First-principles data

* α-cristobalite SiO₂(101) with 4.9 single Si-OH groups per nm², reaction O-Ga(NMe2)2* + H → O-Ga(NMe2)* + HNMe2 (ligand's removal by a hydrogen atom; following O-H* + Ga(NMe2)3 → O-Ga(NMe2)2* + HNMe2; the grafted Ga is bonded to one O and one OH of the surface), cell cross-section 1.63 nm² parallel to the surface: r2SCAN+rVV10 (remark: the saddle may be that of another motion) Bader partial charge of the reacting gallium atom at the transition state 1.82 e, Bader partial charge of the reacting nitrogen atom at the transition state -1.20 e, Bader partial charge of the reacting hydrogen atom at the transition state 0.00 e
* otherwise unpassivated GaN(101̄0) surface, reaction N2H4(g) + C2H5* → N2H3* + C2H6(g) (exchange with a surface group; the molecule's H atom bonds to the surface group's C atom, and the rest of the molecule stays on the surface) at a surface Ga atom, H* on an N next to the site, 1.32 nm² cell: r2SCAN+rVV10 Bader partial charge of the reacting gallium atom at the transition state 1.66 e, Bader partial charge of the reacting carbon atom at the transition state -0.35 e, Bader partial charge of the reacting nitrogen atom at the transition state -0.89 e, Bader partial charge of the reacting hydrogen atom at the transition state 0.26 e